DFT results

## ordered Ba0.5Sr0.5InSn (No. 194)
DFT-r2SCAN results
remark: metallic, and in good metals electrons carry most of the heat
bulk over shear modulus: 1.58
longitudinal sound speed: 3.37 km/s
transverse sound speed: 1.97 km/s
mean sound speed: 2.19 km/s
Debye temperature: 202 K
minimum lattice thermal conductivity: 0.39 W/(m K)

## InSiTe (No. 166)
r2SCAN+rVV10 results
band centre from the valence band top (filled shells, Te 5s): -11.13 eV
electrons per atom (filled shells, Te 5p): 4.3
band centre from the valence band top (filled shells, Te 5p): -2.74 eV